1. CuPtRuHf in Pmmm: r2SCAN mean Bader basin volume (Hf) 11.8 Å³, mean Bader basin volume (Ru) 16.8 Å³, mean Bader basin volume (Pt) 19.4 Å³, mean Bader basin volume (Cu) 11.8 Å³